Computed values

At the PBEsol+SOC level, CrFe2Pd2 (I4/mmm, No. 139) (at a pressure of 4.5 GPa) (remark: doubtful) shows a magnitude of the largest atomic orbital magnetic moment of 0.061 μ_B.